TPSS predicts that PtPdSi2 in Pmn21 (remark: doubtful: it includes the strain energy of another functional's geometry) has a formation energy of -0.59 eV/atom.